Simulation summary

Compound & Space group & System & Method & Volume [Å³/atom] \\
\hline
Zr$_4$V$_3$CrGe$_4$ & No. 12 & at 5 GPa & PET-OMAD-S (machine-learned potential) & 15.7 \\
Ta$_3$In & No. 123 & - & PBEsol & 18.4 \\